{"formula": "reaction Pt(acac)2(g) + 4 chd(g) → Pt(s) + 2 Hacac(g) + 4 C6H6(g) + 3 H2(g)", "case": "Hacac: acetylacetone (enol), acac: acetylacetonate, chd: 1,3-cyclohexadiene", "xc": "rev-vdW-DF2", "remark": "this method missed its lab check, putting depositions too far uphill", "electronic energy of reaction [eV]": -2.41, "ΔrG at 200 °C, pi = 1 bar for every gas [eV]": -5.52, "ΔrG at 300 °C, pi = 1 bar for every gas [eV]": -6.03, "ΔrG at 400 °C, pi = 1 bar for every gas [eV]": -6.54}
{"formula": "the reaction 2 MoOCl4(g) + 3 H2(g) → Mo(s) + MoO2Cl2(g) + 6 HCl(g)", "xc": "RPBE//rev-vdW-DF2", "remark": "this method missed its lab check, putting depositions too far uphill", "electronic energy of reaction [eV]": 0.62, "ΔrG at 200 °C, pi = 1 bar for every gas [eV]": -0.89, "ΔrG at 300 °C, pi = 1 bar for every gas [eV]": -1.20, "ΔrG at 400 °C, pi = 1 bar for every gas [eV]": -1.51}